Q: What does vdW-DF-cx give for Fe2InSi in P4/mmm (spins ferromagnetic) (remark: doubtful: it includes the strain energy of another functional's geometry)?
A: The formation energy from the elements is -0.05 eV per atom.

Q: What does SevenNet-l3i5 (machine-learned potential) give for Rb2CaCl2Br2 in I4/mmm, no. 139 (remark: without LO-TO splitting)?
A: The highest Γ-point phonon frequency is 254 1/cm.

Task: estimate the DFT-HSE06 result for AgZnGaS3 in Cm, no. 8 (-1% (001) biaxial strain).
Answer: cell volume per atom 20.9 Å^3/atom

Q: What does HISS give for Ti6AuIn in Pm-3, no. 200 (under 1.5 GPa pressure)?
A: The cell volume per atom is 16.8 Å^3/atom.

Q: What does MACE-MPA-0+D3(BJ) (machine-learned potential) give for Ca2AuO2Cl in R-3m, no. 166?
A: The elastic modulus C44 is 16.02 GPa, the νH is 0.357, the aggregate compressional wave velocity VP is 4.353 km/s, the polycrystalline shear wave velocity is 2.055 km/s and the Debye temperature derived from elastic moduli is 258.5 K.

Task: estimate the HISS result for LaIrFeB2 in I-4m2, no. 119.
Answer: DOS near EF (about ±0.2 eV) 0.159 states/eV per atom

Q: What does DFT-PBEsol give for V5C4N in R-3m, no. 166?
A: The elastic modulus C33 is 580.7 GPa, the elastic modulus C44 is 239.8 GPa, the νH is 0.229, the aggregate compressional wave velocity VP is 10.13 km/s, the polycrystalline shear wave velocity is 6.005 km/s and the Debye temperature derived from elastic moduli is 963.7 K.

Task: estimate the DFT-r2SCAN result for Li2CdSTe in P3m1, no. 156 (+4.5% (0001) biaxial strain).
Answer: theoretical VBM–CBM gap 2.11 eV

Q: What does HSEsol give for Hg5Cu3 in P4/mmm, no. 123 (remark: doubtful: it relaxed to a cell whose proportions differ from the given one's by over 8%)?
A: The theoretical VBM–CBM gap is 0.00 eV.

Q: What does TPSS give for MoRh2Pt in Pmm2, no. 25 (uniaxial strain ∥ [010]: +1.5%)?
A: The DOS near EF (about ±0.2 eV) is 1.083 states/eV per atom and the Fermi velocity averaged over the Fermi surface is 3.531 10⁵ m/s.

Task: estimate the rSCAN result for LaZrPd6 in P4/mmm, no. 123 (uniaxial strain ∥ [100]: +1.5%).
Answer: DOS near EF (about ±0.2 eV) 0.184 states/eV per atom

Task: estimate the PBEsol+DMFT result for CaTiN2 in P3m1, no. 156.
Answer: maximum dynamically screened moment of a d shell in the paramagnetic state 0.053 μB and instantaneous d-shell moment (maximum over sites) 1.323 μB

Task: estimate the DFT (LDA) result for K2TlBr3 in Immm (remark: doubtful: it includes the strain energy of another functional's geometry).
Answer: formation energy from the elements -1.64 eV per atom

Q: What does DFT-PBEsol give for La8Pd2Se2S3O in C2/m, no. 12 (under 3 GPa pressure)?
A: The DOS near EF (about ±0.4 eV) is 0.566 states/eV per atom.

Q: What does MACE-MPA-0 (machine-learned potential) give for Pt2Ni3B2 in C2/m, no. 12 (under 1.5 GPa pressure)?
A: The cell volume per atom is 10.6 Å^3/atom.

Task: estimate the HISS result for Ni3CuAl2 in P3m1, no. 156 ((11-20) in-plane biaxial strain of +2.4%, no out-of-plane cell relaxation).
Answer: theoretical VBM–CBM gap 0.00 eV

Q: What does OFR2 give for InB3N2As2 in Cm, no. 8 (under 3 GPa pressure)?
A: The DOS near EF (about ±0.2 eV) is 0.203 states/eV per atom.

Q: What does DFT-PBEsol give for Bi-IV (uniaxial strain ∥ [010]: -3%) (remark: doubtful)?
A: The ΔE vs. the undeformed cell is 4.274 meV/atom.

Q: What does EAM (force field) give for TiWCo9Cu in R3m, no. 160 (uniaxial strain ∥ [1-100]: +0.75%)?
A: The cell volume per atom is 12.1 Å^3/atom.

Q: What does SevenNet-0 (machine-learned potential) give for InTlCl6 in R-3, no. 148?
A: The compression modulus is 13 GPa.

Task: estimate the DFT-PBEsol result for RbInTe in Cmcm, no. 63 (same cell size and shape as KInTe).
Answer: DOS near EF (about ±0.2 eV) 0.059 states/eV per atom

Task: estimate the v2-sregTM result for CaMg2Hf9C3 in P-3m1.
Answer: DOS near EF (about ±0.4 eV) 0.642 states/eV per atom

Task: estimate the rev-vdW-DF2 result for C2Cl4N3P in Cmcm, no. 63 (-0.5% (001) biaxial strain).
Answer: cell volume per atom 19.0 Å^3/atom

Q: What does DFT-r2SCAN give for TiCoGe in Pnma, no. 62?
A: The lattice constant a is 6.204 Å, the unit-cell edge length b is 3.779 Å, the c is 6.953 Å, the mass per unit volume is 7.312 g/cc and the average nearest-neighbor distance is 2.437 Å.

Task: estimate the DFT-r2SCAN result for Ba4HgPb2 in R-3m, no. 166.
Answer: Voigt–Reuss–Hill shear modulus 14.16 GPa, isotropic Young's modulus in the Voigt–Reuss–Hill (VRH) scheme 35.24 GPa, elastic modulus C11 42.26 GPa, elastic modulus C12 14.10 GPa and elastic modulus C13 13.41 GPa

Q: What does r²SCAN+D3(BJ)-ATM give for Ba2Li6In in P-3m1, no. 164 (uniaxial strain ∥ [0001]: -3%)?
A: The cell volume per atom is 28.4 Å^3/atom.

Q: What does rev-vdW-DF2 give for HfP2O6F2 in P-3m1, no. 164?
A: The formation energy from the elements is -2.89 eV per atom.

Q: What does DFT (LDA) give for C18H16O4S2 in P21/c?
A: The electron effective mass is 8.01 mₑ.

Q: What does SCAN give for Ruddlesden-Popper Ba2SnO4?
A: The onset of the high-absorption region (α ≥ 10/μm) is 4.572 eV, the R(589 nm) is 11.85 %, the index of refraction n for 589 nm light is 2.050, the k at 589 nm is 0.000, the index of refraction n for 193 nm light is 2.510 and the k at 193 nm is 0.764.

Q: What does DFT-r2SCAN give for Cs2NaSbO4 in I-4, no. 82 (under 0.5 GPa pressure)?
A: The theoretical VBM–CBM gap is 3.47 eV.

Q: What does DFT-PBEsol give for Sr4CuAg3Zn2 in Cm, no. 8?
A: The DOS near EF (about ±0.2 eV) is 0.513 states/eV per atom.

Task: estimate the DFT-HSE06 result for TaRh5 in Cmmm (+1% biaxial strain in the (010) plane).
Answer: cell volume per atom 14.2 Å^3/atom